Computed values

[r2SCAN] Pb2SSe (P4/mmm), (110)-oriented surface, 9.0 Å thick film: electron affinity = 3.51 eV